Simulation summary

| crystal | system | theory | remark | result |
|---|---|---|---|---|
| amorphous In-Zn oxide (In:Zn = 5:1) | In atom (bonded to 5 O; to 6 O without the defect; 3.75 Å from the defect) at an O vacancy holding two H (charge +2; as one H on metal and a hydroxyl; the missing O was bonded to 2 In and 1 Zn; nearest metals Zn at 1.9 Å, In at 2.3 Å, In at 2.5 Å, Zn at 2.7 Å and In at 3.4 Å) | HSE06 on r2SCAN geometries | such values missed their lab check, which had only other elements; a learned potential made the glass | ¹¹⁵In C_Q 195 MHz |
| non-crystalline In-Ga oxide of metal composition In:Ga = 3:1 | In atom (bonded to 6 O; to 7 O without the defect; 2.74 Å from the defect) at an O vacancy (charge 0; the missing O was bonded to 4 In; nearest metals In at 1.7 Å, In at 2.3 Å, In at 2.6 Å, In at 2.7 Å and Ga at 2.9 Å) | LAK on r2SCAN geometries | such values missed their lab check, which had only other elements; a learned potential made the glass; it may ionize in a larger cell | ¹¹⁵In C_Q 137 MHz |
| non-crystalline In-Zn oxide of metal composition In:Zn = 2:1 | In atom (bonded to 5 O; 3.93 Å from the defect) at interstitial H (charge -1; as a hydroxyl; nearest metals Zn at 2.5 Å, Zn at 2.6 Å, Zn at 2.6 Å, In at 2.7 Å and In at 2.8 Å) | LAK on r2SCAN geometries | such values missed their lab check, which had only other elements; a learned potential made the glass; it may ionize in a larger cell; metals trap two of the electrons, and in HSE06 such forms are almost never as stable as charge +1 | ¹¹⁵In C_Q -195 MHz |
| amorphous In-Ga oxide (In:Ga = 2:1) | In atom (bonded to 7 O; 2.36 Å from the defect) at interstitial H (charge -1; as a hydroxyl; nearest metals In at 2.1 Å, In at 2.4 Å, In at 2.4 Å, In at 2.7 Å and In at 2.8 Å) | r²SCAN | such values missed their lab check, which had only other elements; a learned potential made the glass; the structure isn't a minimum in HSE06; it may ionize in a larger cell; metals trap two of the electrons, and in HSE06 such forms are almost never as stable as charge +1; the sign means little, as η is near 1 | ¹¹⁵In C_Q -149 MHz; asymmetry parameter of the nuclear quadrupole interaction 0.94 |
| amorphous In-Ga-Zn oxide (In:Ga:Zn = 4:1:1) | In atom (bonded to 6 O; 3.51 Å from the defect) at an O vacancy holding one H (charge -1; as H on metal; the missing O was bonded to 3 In; nearest metals In at 2.0 Å, In at 2.1 Å, In at 2.3 Å, In at 3.1 Å and In at 3.3 Å) | r²SCAN | such values missed their lab check, which had only other elements; a learned potential made the glass; metals trap two of the electrons, and in HSE06 such forms are almost never as stable as charge +1; includes a lasting rearrangement of the glass | ¹¹⁵In C_Q -192 MHz; asymmetry parameter of the nuclear quadrupole interaction 0.72 |
| non-crystalline In-Ga oxide of metal composition In:Ga = 1:1 | In atom (bonded to 5 O at 2.02 to 2.54 Å), undefected host, quenched structure no. 5 | HSE06 on r2SCAN geometries | such values missed their lab check, which had only other elements; a learned potential made the glass | ¹¹⁵In C_Q -309 MHz |
| amorphous oxide with a metal composition of In:Ga:Zn = 3:2:1 | In atom (bonded to 6 O; 3.75 Å from the defect) at an O vacancy (charge 0; the missing O was bonded to 1 In, 1 Ga and 1 Zn; nearest metals Zn at 1.6 Å, Ga at 1.6 Å, In at 2.2 Å, Ga at 3.2 Å and Ga at 3.7 Å) | LAK on r2SCAN geometries | such values missed their lab check, which had only other elements; a learned potential made the glass | ¹¹⁵In C_Q 241 MHz |
| amorphous In-Ga-Zn oxide (In:Ga:Zn = 10:1:1) | In atom (bonded to 5 O; 3.89 Å from the defect) at interstitial H (charge -1; as H on metal; nearest metals Zn at 1.9 Å, Ga at 2.0 Å, In at 2.1 Å, In at 3.1 Å and In at 3.1 Å) | r²SCAN | such values missed their lab check, which had only other elements; a learned potential made the glass; usually not the lowest form at this charge | ¹¹⁵In C_Q -154 MHz; asymmetry parameter of the nuclear quadrupole interaction 0.85 |
| amorphous In2O3 | In atom (neighbours O at 2.09, 2.13, 2.13, 2.16, 2.41 and 2.62 Å; nearest metal In at 3.06 Å; 2.49 Å from the defect) at an O vacancy (charge +2; the missing O was bonded to 4 In; nearest metals In at 2.3 Å, In at 2.5 Å, In at 2.5 Å, In at 2.7 Å and In at 3.7 Å) | HSE06 on r2SCAN geometries | such values missed their lab check, which had only other elements; a learned potential made the glass | ¹¹⁵In C_Q -182 MHz; asymmetry parameter of the nuclear quadrupole interaction 0.24 |